According to PET-OMat-S (machine-learned potential), Zr₄GaSiC₂ (P6̄m2, hexagonal) has a second-order elastic constant C44 of 89.44 GPa, a Hill-averaged Poisson ratio of 0.246, an isotropic aggregate V_P of 6.140 km s⁻¹, a polycrystalline shear wave velocity of 3.564 km s⁻¹ and a Θ_D (elastic) of 461.0 K.